Crystal; Case; Functional; Remark; Assigned motion's contribution to the vibrational band [%]
Mo(110) (clean); "band of the umbrella of CH3 bonded to two Mo and Pt (mixed with the umbrella of CH3 bonded to Pt; 2 modes per cell) at the reacting site after the step Pt(MeCp)Me3 → Pt(MeCp)Me2* + Me*, 1.1 nm² cell"; r2SCAN+rVV10; "other bonds also changed, which the equation doesn't show; the product may have lower forms"; 52